Calculated properties

According to r2SCAN meta-GGA, tetragonal CaGaAl (P4/nmm) has an unscreened free-carrier plasma energy ħω_p of 3.26 eV, a smallest eigenvalue of the unscreened plasma frequency tensor of 1.35 eV, a first (lowest) plasmon energy of 12.87 eV, an absorptance averaged over the solar spectrum in the opaque limit of 45 %, a visible transmittance T_vis at a film thickness of 10 nm of 13 % and a hyperbolic window width of 0.35 eV.
According to r2SCAN meta-GGA, Mg2In9Bi (P4/mmm) has an In 5s PDOS at E_F (states/eV/In atom) of 0.12, an In 5p PDOS at E_F (states/eV/In atom) of 0.30, a Bi 6s PDOS at E_F (states/eV/Bi atom) of 0.033 and a Bi 6p PDOS at E_F (states/eV/Bi atom) of 0.53.